compound; space group; method; ΔHf [eV per atom]
cubic Li₄UO₂N₂; No. 229; DFT-HSE06; -1.65
orthorhombic Ba₃GaN₃HF; No. 62; DFT-r2SCAN; -1.21
tetragonal CaCu₂O₂; No. 92; r²SCAN+U; -1.63
hexagonal ordered W₀.₂₅Mo₀.₇₅Se₂; No. 187; r²SCAN+rVV10; -0.72
Zr3O2; Amm2; DFT-PBEsol; -2.23
Ti3NbC2N2; R-3m; DFT-r2SCAN; -1.39
trigonal Li₂LaScCd₂Sb₂As₂; No. 164; DFT-PBEsol; -0.70
K3V5O14; P-1; r²SCAN+rVV10; -2.53
Pt2TiO6; Pbcn; r²SCAN+U; -1.56
orthorhombic ZrSn₃O₈; No. 31; DFT-r2SCAN; -2.32
trigonal HgTe₄; No. 152; r²SCAN+rVV10; -0.06
cubic V₂CrGa; No. 216; DFT-r2SCAN; -0.14